Computed values

HSE run on Zr3Pd4SbPAs2 [Fmm2] finished: electron effective mass m* = 0.33 m0
rVV10 run on CaOBr [C2/m], sheet, thickness of 2 layers (remark: doubtful) finished: electron effective mass m* = 0.89 m0